DFT results

a-InGaZnO₄ model prepared by cooling at 270 K/ps, Zn atom (bonded to 4 O; 3.68 Å from the defect) at an O vacancy holding one H (charge -1; as H on metal; the missing O was bonded to 2 In and 2 Ga; nearest metals Ga at 2.1 Å, In at 2.4 Å, Ga at 2.4 Å, In at 2.8 Å and In at 3.2 Å) by LAK on r²SCAN geometries (remark: such values missed their lab check; a learned potential made the glass; it may ionize in a larger cell; metals trap two of the electrons, and in HSE06 such forms are almost never as stable as charge +1; includes a lasting rearrangement of the glass) => nuclear quadrupole coupling constant C_Q of ⁶⁷Zn 16.5 MHz